DFT results

Calculations on chalcopyrite-type CuPN2 (uniaxial strain ε = +1.5% along [110]) with SG4 yield a strain energy per atom of 1.677 meV/atom and a uniaxial normal stress (compression negative) of 3.924 GPa.
With PBEsol, we obtain for BaAgP (space group P-6m2, No. 187) (uniaxial strain ε = -3% along [0001]) a strain energy per atom of 6.276 meV/atom and a uniaxial normal stress (compression negative) of -2.618 GPa.
Calculations on IrN2 (iridium pernitride) (space group P21/c, No. 14) (uniaxial strain ε = +1.5% along [100]) with B3LYP+SOC yield a strain energy per atom of 4.531 meV/atom and a uniaxial normal stress (compression negative) of 10.21 GPa.
With PET-OMAD-S (machine-learned potential), we obtain for Ba2ScSbO6 (space group Fm-3m) (+0.75% biaxial strain in the (001) plane) a strain energy per atom of 1.367 meV/atom and a direction-averaged in-plane stress σip (positive for tension) of 2.098 GPa.
With r2SCAN, we obtain for AgBiOSe (space group P4/nmm, No. 129) (ε_biax = -3% in the (110) plane) a strain energy per atom of 17.31 meV/atom and a direction-averaged in-plane stress σip (positive for tension) of -5.082 GPa.
Calculations on In2AlN3 (space group P-3m1, No. 164) (-2.4% (0001) biaxial strain, out-of-plane dimension fixed) with r2SCAN yield a strain energy per atom of 23.19 meV/atom and a direction-averaged in-plane stress σip (positive for tension) of -14.18 GPa.
Calculations on In3AlP3Sb (space group Pmm2, No. 25) (+3% (100) biaxial strain, out-of-plane dimension fixed) with revTPSS yield a strain energy per atom of 18.97 meV/atom and a direction-averaged in-plane stress σip (positive for tension) of 3.807 GPa.
Calculations on KF (space group Fm-3m) (+0.8% biaxial strain in the (111) plane) with SCAN yield a strain energy per atom of 0.234 meV/atom and a direction-averaged in-plane stress σip (positive for tension) of 0.407 GPa.
Calculations on InAl2N3 (space group P-3m1, No. 164) (uniaxial [11-20] strain of +1.6%, laterally clamped) with optB88-vdW yield a strain energy per atom of 3.244 meV/atom and a uniaxial normal stress (compression negative) of 6.670 GPa.
Calculations on AlBN2 (space group P-4m2, No. 115) (shear strain of +1.5% between the [100] and [001] directions) with r2SCAN yield a strain energy per atom of 1.285 meV/atom and a shear stress τ of 3.402 GPa.
Calculations on Rb2K2SeS (space group Pmn21, No. 31) (ε_biax = -1% in the (010) plane) with PBEsol yield a strain energy per atom of 0.804 meV/atom and a direction-averaged in-plane stress σip (positive for tension) of -0.393 GPa.
With r2SCAN, we obtain for KNa2LaI6 (space group R3, No. 146) (ε_biax = +1% in the (0001) plane) a strain energy per atom of 0.494 meV/atom and a direction-averaged in-plane stress σip (positive for tension) of 0.181 GPa.
With PET-OMAD-S (machine-learned potential), we obtain for LaPt3Al2 (space group P6/mmm, No. 191) (shear strain of +6.75% between the [0001] and [11-20] directions) a strain energy per atom of 15.52 meV/atom and a shear stress τ of 4.091 GPa.
With PET-OMat-S+D3(BJ) (machine-learned potential), we obtain for Mg2ZnO3 (space group I4/mmm, No. 139) (uniaxial strain ε = +0.8% along [001]) a strain energy per atom of 0.416 meV/atom and a uniaxial normal stress (compression negative) of 1.701 GPa.
Calculations on InGaSSe (space group R3m) (-2% biaxial strain in the (0001) plane) with r2SCAN+D4 yield a strain energy per atom of 7.084 meV/atom and a direction-averaged in-plane stress σip (positive for tension) of -2.303 GPa.
With r2SCAN, we obtain for BaGaAlSe4 (space group P4/nbm, No. 125) (ε_biax = +1.5% in the (001) plane) a strain energy per atom of 2.355 meV/atom and a direction-averaged in-plane stress σip (positive for tension) of 0.833 GPa.